Within PET-OMAD-S (machine-learned potential), Li2PbSe2 in P-3m1 is found to have a stiffness matrix element C44 of 26.79 GPa, a Poisson's ratio ν_H in the Hill approximation of 0.264, a longitudinal wave speed c_L in a polycrystal of 3.448 km/s, a transverse elastic wave velocity in the polycrystal of 1.953 km/s and a Debye temperature from elastic wave velocities of 229.6 K.
ordered Sn0.5Ge0.5 in P-3m1 (under biaxial strain of +1.6% in the (0001) plane) was studied in DFT (r2SCAN), where its length of lattice vector a equals 4.381 Å, its lattice constant c equals 7.156 Å, its mass density equals 5.343 g cm⁻³, its mean nearest-neighbor separation equals 2.645 Å, its smallest first-neighbour distance of tin equals 2.664 Å and its maximum first-shell bond length around tin equals 2.767 Å.
CaSrGaSi in Amm2 was studied in DFT (r2SCAN), where its electron-phonon resistivity at 300 K equals 46.3 μΩ cm.
Within r²SCAN+SOC, YZrIr2Al in I-4m2 (-1.2% uniaxial strain parallel to [001]) is found to have a DOS within ~0.2 eV of E_F of 0.682 states/eV per atom, a total energy per atom referenced to zero strain of 1.230 meV per atom and a σ (uniaxial, tension positive) of -1.632 GPa.
Sb2Al2PAs3 in R3m was studied in SevenNet-0 (machine-learned potential) (remark: without LO-TO splitting), where its highest phonon wavenumber at q = 0 (without LO–TO splitting) equals 305 cm^-1.
Within hybrid DFT (HSE06), ordered In0.6Ga0.4As in Imm2 is found to have a V/N of 26.2 A^3/atom.
BaSrAlTaO6 in F-43m was studied in HSE06+BSE, where its E_B of the lowest-lying direct exciton equals 0.756 eV and its BSE refractive index at 589 nm equals 2.171.
Within DFT (r2SCAN), In4AlPAs4 in Imm2 (+2% uniaxial strain parallel to [100]) (remark: without LO-TO splitting) is found to have a highest phonon wavenumber at q = 0 (without LO–TO splitting) of 346 cm^-1.
Na2CuSnCl6 in R3 was studied in DFT (PBEsol), where its B_0 equals 34 GPa.
Pd5SnP in P4/mmm was studied in optB88-vdW, where its enthalpy of formation equals -0.49 eV per atom.
Within MACE-MPA-0 (machine-learned potential), WPd6Zn in P4/mmm is found to have a V/N of 15.1 A^3/atom.
HfZrCSi in Pmn21 was studied in optB88-vdW, where its DOS within ~0.2 eV of E_F equals 0.482 states/eV per atom.
SrCu3O4 in Cmmm (-1.5% uniaxial strain along [010], other dimensions held) was studied in DFT (r2SCAN), where its calculated bandgap equals 0.46 eV.
NaICl2 in C2/c (under biaxial strain of +1% in the (001) plane) was studied in WC, where its calculated bandgap equals 1.60 eV.
Within DFT (PBEsol), MoPd4 in R-3m (under biaxial strain of -1.5% in the (0001) plane) is found to have a V/N of 14.3 A^3/atom.
CeCuOSe in P4/nmm was studied in DFT (PBEsol), where its B_0 equals 85 GPa.